Computed values

1. third transition state in the aqueous cleavage of the Si-Si bond of SiH(SiH3)2-SiH3 (a cluster model of silicon) by water (helped by NH3), 3 further explicit waters, etchant at 1 mol/L, associative path; at this point: H transfer: ωB97M-V/SMD//B3LYP-D4 IAO partial charge of the central Si 0.68 e, leaving Si atom charge (IAO) -0.04 e
2. CHF2CF2CHF2⁻(g, loosely bound complex) → CHF2CF2CF2⁻(g) + H(g), parent molecule: 1,1,2,2,3,3-hexafluoropropane: ωB97M-V//ωB97X-D3(BJ) (remark: not checked against measurements; the ion is at best metastable) ΔE of dissociation at 0 K 2.32 eV
3. H-covered Si(001)-2×1, reaction H* + H* → H2(g) (recombinative desorption) at facing atoms of two dimer rows (Si-H and Ge-H), 2.36 nm² cell: r²SCAN+rVV10 d(H–H) at the TS (bond formed) 0.97 angstrom, TS bond length of the Si–H bond that is cleaved 1.97 angstrom, TS bond length of the Ge–H bond that is cleaved 2.05 angstrom, νi(TS), lower bound 265 1/cm
4. reaction [HfF(OH)(H2O)5]²⁺ ⇌ [HfF(OH)2(H2O)4]⁺ + H⁺ in aqueous solution: PBE0-D3(BJ)/SMD//B3LYP-D4 with 12 explicit outer waters (remark: the same calculation in ωB97M-V/SMD missed its lab check; the method's mean absolute error on like measurements is 2.2 log units) −log Ka at 25 °C 3.4